MoOCl4 adsorbed on Si(100)-(2×1), with one H on each dimer atom, coverage 0.85 per nm², intact by rev-vdW-DF2//r²SCAN+rVV10 (remark: not checked against measurements; partly dissociated, with a bond stretched by over 18%; at best metastable, as a reacted form is lower in r2SCAN+rVV10; a bond of the surface opens) -> E_ad (negative values indicate attraction to the surface) -0.76 eV
HfBr3 on Si-terminated HfSi(210) (b < c < a setting) by RPBE//rev-vdW-DF2 (remark: the same calculation in rev-vdW-DF2 missed its lab check) -> adsorption energy, with more negative values meaning stronger binding -2.55 eV, formation energy, ΔE_form, using solid Hf, HBr gas and H2 gas as references -5.29 eV
Sn(NMe2)4 adsorbed on hydroxylated bixbyite Y2O3(111), with 3.1 bridging OH per nm², molecularly adsorbed at 0.52 per nm² by rev-vdW-DF2//r²SCAN+rVV10 (remark: not checked against measurements) -> E_ad (negative values indicate attraction to the surface) -1.79 eV
TiCp2Me2 adsorbed on α-cristobalite SiO2(101) with 4.9 single silanols per nm², molecularly adsorbed at 0.61 per nm² by r²SCAN+rVV10 (remark: this method missed its lab check) -> E_ad (negative values indicate attraction to the surface) -0.83 eV
H2O/IrSi(011), Si-terminated, axes b < a < c by RPBE//rev-vdW-DF2 (remark: the same calculation in rev-vdW-DF2 missed its lab check) -> adsorption energy, with more negative values meaning stronger binding -0.33 eV
adsorbed AlH2Cl on Al-terminated Al3Ti(110) by r²SCAN+rVV10//rev-vdW-DF2 (remark: the same calculation in rev-vdW-DF2 missed its lab check) -> adsorption energy, with more negative values meaning stronger binding -2.14 eV, formation energy, ΔE_form, using solid Al, HCl gas and H2 gas as references -2.24 eV
Ru(dmpd)2 adsorbed on Ru(10-11), dmpd: 2,4-dimethylpentadienyl by optB88-vdW//rev-vdW-DF2 (remark: the same calculation in rev-vdW-DF2 missed its lab check) -> adsorption energy, with more negative values meaning stronger binding -1.23 eV, formation energy, ΔE_form, using solid Ru, CH4 gas and H2 gas as references 12.71 eV
CH4 on the chlorinated monoclinic HfO2(-111) slab, terminal Cl at 2.3 nm⁻² and bridging Cl at 6.9 nm⁻², molecularly adsorbed at 0.76 per nm² by RPBE-D3//r²SCAN+rVV10 (remark: not checked against measurements) -> E_ad (negative values indicate attraction to the surface) -0.17 eV
BMe3 adsorbed on bare TiN(100), molecularly adsorbed at 0.86 per nm² by rev-vdW-DF2 (remark: the same calculation in r2SCAN+rVV10 missed its lab check) -> E_ad (negative values indicate attraction to the surface) -0.85 eV
HCl precursor or reactant on an unpassivated β-Si3N4(10-10) surface, molecularly adsorbed at 0.76 per nm² by RPBE-D3//r²SCAN+rVV10 (remark: not checked against measurements; at best metastable, as a reacted form is lower in r2SCAN+rVV10) -> E_ad (negative values indicate attraction to the surface) -0.57 eV
N2O bound to hydroxylated monoclinic ZrO2(-111), areal density of bridging OH 4.5/nm², molecularly adsorbed at 0.75 per nm² by rev-vdW-DF2//r²SCAN+rVV10 (remark: not checked against measurements) -> E_ad (negative values indicate attraction to the surface) -0.36 eV
O atom adsorbed on the clean Cu(100) surface, areal density of adsorbates: 0.99 nm⁻² by rev-vdW-DF2 (remark: the same calculation in r2SCAN+rVV10 missed its lab check) -> E_ad (negative values indicate attraction to the surface) -5.16 eV, E(adsorbate/surface) − E(surface) − ½E(O2) -2.07 eV